Computed values

Formula & Space group & Case & Functional & Remark & Isotropic hyperfine coupling constant of ⁶⁷Zn [MHz] & b(⁶⁷Zn) (hyperfine convention A∥ = a + 2b) [MHz] \\
\hline
InGaZnO4 & P2/m & F on O's site next to interstitial F, Ga and Zn ordered in rows, charge +2, spin 1, on the O site with 2 Ga and 2 Zn at a mean 1.99 Å, about C1 symmetry, nucleus: Zn with 5 O at 1.96 to 2.13 Å, 5.05 Å from the atom with the most spin & hybrid DFT (HSE06) & the defect's images may have set the spin's place; the isotropic part lacks core polarization & -13.8 & 0.68 \\
wurtzite zinc oxide & P6$_3$mc, #186 & $\mathrm{O_{i}}$ center, charge +1, spin 1/2, about C1 symmetry, nucleus: Zn with 4 O at 1.91 to 2.07 Å, 2.07 Å from the atom with the most spin, mean of 2 alike & DD-PBE0 on HSE06 geometries & the isotropic part lacks core polarization & -7.08 & 1.51 \\